NHN adsorbed on N/Ti-terminated TiN(100)
functional: rev-vdW-DF2
shortest bond from adsorbate N to surface Ti: 1.97 Å
N-N bond length within the adsorbate: 1.27 Å
N-H bond length within the adsorbate: 1.04 Å

aniline adsorbed on hydroxylated anatase TiO2(001), with 4.7 terminal OH per nm², coverage 0.78 per nm², intact
functional: r2SCAN+rVV10
remark: the real surface's reconstruction is left out
shortest bond from adsorbate N to surface Ti: 2.30 Å
largest change in C-N bond length on adsorption: 0.042 Å